Hf(0001) bonded to BeO(10−10) by r2SCAN+rVV10 with HSE06 band edges -> Schottky barrier to the conduction band 4.62 eV
YCu5/AlAs(110) metal-semiconductor junction by r2SCAN with HSE06 band edges (remark: this method failed its lab check) -> Schottky barrier to the conduction band 0.65 eV, Schottky barrier to the valence band 1.34 eV
Ag(001) bonded to Zr-terminated SrZrO3(101) by r2SCAN+rVV10 with HSE06 band edges -> Schottky barrier to the conduction band 1.78 eV
hexagonal Ho(0001)/cubic SrSe(100) by r2SCAN+rVV10 with HSE06 band edges (remark: this method failed a lab check: a barrier's change between two metals on one substrate; 4f levels left out) -> Schottky barrier to the conduction band 0.14 eV, Schottky barrier to the valence band 2.80 eV
Y3Si5 on Si(001), with segregated Li by r2SCAN with HSE06 band edges (remark: this method failed its lab check) -> Schottky barrier to the conduction band 0.25 eV, Schottky barrier to the valence band 0.87 eV
a-Zn0.7Sc0.3O0.7N0.3/4H-SiC gate stack by r2SCAN with hybrid band edges (remark: a learned potential made the glass; this method failed a lab check: barrier for electrons) -> conduction-edge offset (barrier for electrons) -1.113 eV
Er3Si5 on Si(001), with segregated N by r2SCAN with HSE06 band edges (remark: this method failed its lab check; 4f levels left out) -> Schottky barrier to the conduction band 0.30 eV, Schottky barrier to the valence band 0.82 eV
Y5Si3/Si(001) metal-semiconductor junction, with interfacial In by r2SCAN with HSE06 band edges (remark: this method failed its lab check) -> Schottky barrier to the conduction band 0.17 eV, Schottky barrier to the valence band 0.94 eV
ScGa/InP(110) metal-semiconductor junction by r2SCAN with HSE06 band edges (remark: this method failed its lab check) -> Schottky barrier to the conduction band 0.06 eV, Schottky barrier to the valence band 1.28 eV
1L MoSi2N4/AuIn2(111) interface by r2SCAN+rVV10 with HSE06 band edges (remark: this method failed a lab check: a barrier's change between two contacts, against spectra) -> Schottky barrier to the conduction band 0.243 eV, Schottky barrier to the valence band 2.134 eV
cubic LuMg(110)/cubic SrF2(111) by r2SCAN+rVV10 with HSE06 band edges (remark: this method failed a lab check: a barrier's change between two metals on one substrate) -> Schottky barrier to the conduction band 1.88 eV, Schottky barrier to the valence band 7.19 eV
1L GaSe/TiS2 interface by r2SCAN+rVV10 with HSE06 band edges (remark: this method failed a lab check: a barrier's change between two contacts, against spectra) -> Schottky barrier to the conduction band 2.387 eV, Schottky barrier to the valence band 0.601 eV
Ta/AlP(110) metal-semiconductor junction by r2SCAN with HSE06 band edges (remark: this method failed a lab check: a barrier's change between two contacts on one III–V crystal; this method failed a lab check: a barrier's change between two nitrides or other such compounds on Si or Ge) -> Schottky barrier to the conduction band 0.50 eV, Schottky barrier to the valence band 1.76 eV
cubic LiZn(111)/hexagonal Si3N4(10-10) by r2SCAN+rVV10 with HSE06 band edges (remark: this method failed a lab check: a barrier's change between two metals on one substrate) -> Schottky barrier to the conduction band 3.99 eV, Schottky barrier to the valence band 1.80 eV
P-6m2 TaN(10-10) on I-42d AgGaS2(101) by r2SCAN+rVV10 with HSE06 band edges (remark: this method failed a lab check: a barrier's change between two metals on one substrate) -> Schottky barrier to the conduction band 1.78 eV, Schottky barrier to the valence band 0.50 eV
a-Er2Hf2O7/GaN gate stack by r2SCAN with hybrid band edges (remark: a learned potential made the glass; this method failed a lab check: barrier for electrons; 4f levels left out) -> conduction-edge offset (barrier for electrons) 1.715 eV
Pm-3m CuAu3(111) on P-3m1 Hf2N2S(0001) by r2SCAN+rVV10 with HSE06 band edges (remark: this method failed a lab check: a barrier's change between two metals on one substrate) -> Schottky barrier to the conduction band 0.21 eV, Schottky barrier to the valence band 1.54 eV
Ir(001) on SrO(110) (rock salt structure) by r2SCAN+rVV10 with HSE06 band edges -> Schottky barrier to the conduction band 2.07 eV
Ni(111) on CaCO3(10−14) (calcite structure) by r2SCAN+rVV10 with HSE06 band edges -> Schottky barrier to the conduction band 3.90 eV
TaNi3/β-Ga2O3(001) metal-semiconductor junction by r2SCAN with HSE06 band edges (remark: this method failed its lab check) -> Schottky barrier to the conduction band 0.34 eV, Schottky barrier to the valence band 3.85 eV
Mo3Si/O-terminated diamond(111) metal-semiconductor junction by r2SCAN with HSE06 band edges (remark: this method failed its lab check) -> Schottky barrier to the conduction band 3.40 eV, Schottky barrier to the valence band 1.90 eV
hexagonal Zr5Al3C(10-10)/orthorhombic AlInN2(100) [wurtzite (11-20)] by r2SCAN+rVV10 with HSE06 band edges (remark: this method failed a lab check: a barrier's change between two metals on one substrate) -> Schottky barrier to the conduction band 0.97 eV, Schottky barrier to the valence band 1.54 eV
trigonal HfTe2(0001)/monoclinic Al2O3(100) by r2SCAN+rVV10 with HSE06 band edges (remark: this method failed a lab check: a barrier's change between two metals on one substrate) -> Schottky barrier to the conduction band 3.60 eV, Schottky barrier to the valence band 3.03 eV
ScGa/ZnTe(110) metal-semiconductor junction by r2SCAN with HSE06 band edges (remark: this method failed its lab check) -> Schottky barrier to the conduction band 0.85 eV, Schottky barrier to the valence band 1.11 eV
Ru(0001) bonded to YF3(010) by r2SCAN+rVV10 with HSE06 band edges -> Schottky barrier to the conduction band 4.05 eV
a-Ge0.5Ta0.5O1.37N0.59/4H-SiC gate stack by r2SCAN with hybrid band edges (remark: a learned potential made the glass; this method failed a lab check: barrier for electrons) -> conduction-edge offset (barrier for electrons) 0.197 eV
NbCrN/InAlAs2(001) metal-semiconductor junction by r2SCAN with HSE06 band edges (remark: this method failed its lab check) -> Schottky barrier to the conduction band 0.36 eV, Schottky barrier to the valence band 1.00 eV
TiSi2/GaAs(001) metal-semiconductor junction by r2SCAN with HSE06 band edges (remark: this method failed a lab check: a barrier's change between two contacts on one III–V crystal; this method failed a lab check: a barrier's change between two nitrides or other such compounds on Si or Ge) -> Schottky barrier to the conduction band 0.56 eV, Schottky barrier to the valence band 0.67 eV [experimental value: TiSi2 on GaAs: Schottky barrier for electrons 0.76 eV (after RTA, ideality factor 1.09)]
RuO2 on AlGaAs2(110) by r2SCAN with HSE06 band edges (remark: this method failed a lab check: a barrier's change between two contacts on one III–V crystal; this method failed a lab check: a barrier's change between two nitrides or other such compounds on Si or Ge) -> Schottky barrier to the conduction band 1.27 eV, Schottky barrier to the valence band 0.47 eV
Nb/SiGe(110) metal-semiconductor junction by r2SCAN with HSE06 band edges -> Schottky barrier to the conduction band 0.60 eV, Schottky barrier to the valence band 0.44 eV
Rh3Te2/Si(111) metal-semiconductor junction by r2SCAN with HSE06 band edges (remark: this method failed its lab check) -> Schottky barrier to the conduction band 0.60 eV, Schottky barrier to the valence band 0.52 eV
I4/mmm VNi3(001) on Pbca HfO2(001) by r2SCAN+rVV10 with HSE06 band edges (remark: this method failed a lab check: a barrier's change between two metals on one substrate) -> Schottky barrier to the conduction band 1.77 eV, Schottky barrier to the valence band 4.24 eV